According to r2SCAN, Al1 Pd2 (Pnma, No. 62) (absolute temperature 300 K) has a median free path (heat carriers) of 17 nm, a median speed (heat carriers) of 2.3 km/s and a median lifetime (heat carriers) of 5.8 ps.
At the r2SCAN level, AlTaO4 (Pnc2) (at 300 K) shows a median free path (heat carriers) of 42 nm, a median speed (heat carriers) of 3.3 km/s and a median lifetime (heat carriers) of 10 ps.
According to r2SCAN, pyrochlore Lu2Ge2O7 (absolute temperature 600 K) has a median free path (heat carriers) of 17 nm, a median speed (heat carriers) of 3.5 km/s and a median lifetime (heat carriers) of 3.2 ps.
At the r2SCAN level, Ca1 O6 P2 Rb2 (R-3m, No. 166) (absolute temperature 300 K) shows a median free path (heat carriers) of 5.7 nm, a median speed (heat carriers) of 2.3 km/s and a median lifetime (heat carriers) of 3.0 ps.
At the r2SCAN+rVV10 level, NiPdS4 (C2/c) (at 300 K) shows a median free path (heat carriers) of 36 nm, a median speed (heat carriers) of 3.5 km/s and a median lifetime (heat carriers) of 9.7 ps.
According to r2SCAN, Dy3 Ga1 S6 (Cmc21, No. 36) (absolute temperature 300 K) has a median free path (heat carriers) of 68 nm, a median speed (heat carriers) of 2.3 km/s and a median lifetime (heat carriers) of 27 ps.
According to r2SCAN, Al1 Ga1 S4 Zn1 (I-4, No. 82) (absolute temperature 600 K) has a median free path (heat carriers) of 89 nm, a median speed (heat carriers) of 3.0 km/s and a median lifetime (heat carriers) of 26 ps.
According to r2SCAN, Ba1 C1 Cl1 N1 S1 (P21/m, No. 11) (absolute temperature 300 K) has a median free path (heat carriers) of 15 nm, a median speed (heat carriers) of 2.0 km/s and a median lifetime (heat carriers) of 6.7 ps.
According to r2SCAN, Al1 Ca1 La1 O4 (I4mm, No. 107) (absolute temperature 600 K) has a median free path (heat carriers) of 7.0 nm, a median speed (heat carriers) of 3.9 km/s and a median lifetime (heat carriers) of 2.1 ps.
According to r2SCAN+rVV10, Ba2SrBi2 (Cmc21) (at 600 K) has a median free path (heat carriers) of 8.8 nm, a median speed (heat carriers) of 1.3 km/s and a median lifetime (heat carriers) of 5.2 ps.
According to r2SCAN, O9 Rb2 Si3 Sn1 (P63/m, No. 176) (absolute temperature 300 K) has a median free path (heat carriers) of 28 nm, a median speed (heat carriers) of 3.0 km/s and a median lifetime (heat carriers) of 7.9 ps.
At the r2SCAN+rVV10 level, Cu1 N2 O6 (P-1, No. 2) (absolute temperature 300 K) shows a median free path (heat carriers) of 14 nm, a median speed (heat carriers) of 2.8 km/s and a median lifetime (heat carriers) of 4.5 ps.